wurtzite aluminum nitride (P63mc), K atom occupying an Al lattice site (K_Al), energetically preferred configuration in each charge state / HSE06 (remark: not checked against measurements) / transition level above valence band (-1/-2) 2.19 eV / pressure coefficient of the transition level's height above the valence band (-1/-2) 8 meV/GPa / pressure coefficient of the transition level's depth below the conduction band (-1/-2) 36 meV/GPa
CH2CHCH2 on CoAl(110) with mixed Al/Co termination, supercell area of 0.91 nm² / rev-vdW-DF2 (remark: lies above a mixture of thinner and denser layers in rev-vdW-DF2) / work function (5.5 per nm²) 3.72 eV / mean Bader charge per adsorbate (5.5 per nm²) -0.65 e
the gas-phase dissociation ZnCl(OMe)⁻ → Zn(OMe) + Cl⁻ / ωB97M-V//ωB97X-D3(BJ) (remark: not checked against measurements) / dissociation energy at 0 K 1.67 eV
a 5-layer stack of InSe in AbbA CaaC AbbA CaaC AbbA stacking, sites lettered from the bottom, anions in capitals / HSE06 on r²SCAN+rVV10 geometries (remark: not checked against measurements) / computed band gap 1.43 eV
N dangling bond bonded to two Si, close to the interface of Si3N4 on (111) Si, 0.8 Å into a-Si3N4 from interface 1, EF = E_VBM(Si), H2 molecule reference / HSE06 (remark: one site in one model; a nearby site is lower; a lower state of another sort isn't counted; not checked against measurements) / formation energy from the H-passivated site (charge +1) 3.00 eV
reaction CO2* → CO* + O* on Si-terminated CoSi2(111) precovered with 3.6 CO per nm², supercell area of 1.12 nm² / harmonic transition-state theory on rev-vdW-DF2 (remark: this method missed its lab check on clean surfaces' barriers; any barrier to entering the layer is left out) / log10 of the reaction probability per collision from the gas (300 °C, if the layer doesn't block it) -2.8
2H-tungsten diselenide, Li atom occupying a W lattice site (Li_W) / r²SCAN+rVV10 / Bader charge of the Li atom (defect charge 0) 0.87 e / Bader charge of the Li atom (defect charge -1) 0.87 e / Bader charge of the Li atom (defect charge -2) 0.87 e
second intermediate species in Si–N bond rupture through attack of HF2⁻ on Si(NHSiH3)F2-NHSiH3 (a molecular model of silicon nitride) in aqueous medium, 3 further explicit waters, etchant at 1 mol/L, associative path; at this point: adduct / ωB97M-V/SMD//B3LYP-D4 / Si-N Wiberg bond order (bond to the leaving group) 0.80 / intrinsic atomic orbital charge on the central Si 1.94 e / intrinsic atomic orbital charge on the leaving N -1.18 e